At the DFT-PBEsol level, Pd4PtTe [C2/m] shows an a-axis lattice constant of 8.736 Å, a b lattice parameter of 4.049 Å, a lattice parameter c of 5.625 Å, a density of 13.24 g/cm3, an average nearest-neighbor distance ⟨d_NN⟩ of 2.735 Å and a β angle of the conventional unit cell of 109.3 deg.
At the DFT (r2SCAN) level, Ge2PbSi5 [Pmm2] (at 6 GPa) shows an a-axis lattice constant of 3.909 Å, a b lattice parameter of 3.907 Å, a lattice parameter c of 11.16 Å, a density of 4.803 g/cm3, an average nearest-neighbor distance ⟨d_NN⟩ of 2.373 Å and a shortest bond length from Ge to its first coordination sphere of 2.357 Å.
At the DFT-PBEsol level, Co6RhRu3 [P3m1] (+3% uniaxial strain along [1-100]) shows an a-axis lattice constant of 2.645 Å, a lattice parameter c of 19.98 Å, a density of 10.63 g/cm3, an average nearest-neighbor distance ⟨d_NN⟩ of 2.469 Å, a shortest bond length from Rh to its first coordination sphere of 2.563 Å and a longest Rh–neighbour distance in the first coordination sphere of 2.659 Å.
According to DFT (r2SCAN), CoPtO4 [I41md] (spins ferromagnetic) has an a-axis lattice constant of 6.264 Å, a lattice parameter c of 6.098 Å, a density of 8.827 g/cm3 and an average nearest-neighbor distance ⟨d_NN⟩ of 1.912 Å.